At the MACE-MPA-0 (machine-learned potential) level, Nb2Co2GaBi (space group I-42d) shows a shear modulus (VRH average) of 72.37 GPa, a Hill Young's modulus E$_{H}$ of 190.6 GPa, an elastic stiffness constant C$_{11}$ of 272.0 GPa, an elastic stiffness constant C$_{12}$ of 120.0 GPa, an elastic stiffness constant C$_{13}$ of 122.0 GPa and an elastic stiffness constant C$_{33}$ of 288.7 GPa.